CoRhW₂ (space group Pmm2, #25) | HSE06 hybrid DFT | calculated band gap 0.00 eV
AlPdRhZn (space group P4mm, #99) | SOGGA | B0 193 GPa
iron monosilicide (space group Pm3̄m, #221), +2% (110) biaxial strain, out-of-plane dimension fixed | TM (remark: doubtful: the average over energy may be far from the value at the Fermi level itself, and can even change the other way) | average DOS within approximately ±0.2 eV of the Fermi level 0.303 states/eV per atom
SrB2PtO6 (space group R-3), at 8 GPa | revPBE0 | calculated band gap 4.93 eV
AlGa₂Ir₂NiTi₃ (space group Amm2, #38) | GGA-PBEsol (remark: without LO-TO splitting) | ω_max(Γ) 360 1/cm
Ag2GaBTe2Se2 (space group C2) | r2SCAN meta-GGA (remark: doubtful) | reciprocal of the direction-averaged inverse hole effective mass 0.327 mₑ
AuNaPbTe₂ (space group P2/c, #13) | N12 (remark: doubtful: it includes the strain energy of another functional's geometry) | ΔHf -0.38 eV/atom
Cu₂S₂Se₂TiZn (space group Fmm2, #42) | HSE06 hybrid DFT | cell length a 7.771 Å | unit cell dimension b 7.816 Å | c 10.91 Å | mass density 4.634 g/cc | average distance from each atom to its closest neighbor 2.330 Å